Computed values

RhTe$_{6}$I$_{3}$ (R$\bar{3}$c) by strained cells' levels (r²SCAN, without spin-orbit coupling) => hole deformation potential Ξ$_{h}$ 2.0 eV
CaCuSF (P4/nmm) by r²SCAN+rVV10 => shear modulus 43 GPa, E 111 GPa